bare amorphous Al2O3, Al atom (bonded to 3 C, and to O of the surface) of intact adsorbed AlMe3, coverage 0.90 per nm² | PBEsol ΔSCF on r2SCAN+rVV10 geometries (remark: its lab check passed, but had no case like this; one small patch, and a learned potential made the glass; at best metastable, as a reacted form is lower) | core-level Al 2p3/2 binding-energy shift (relative to the substrate's own line) -0.89 eV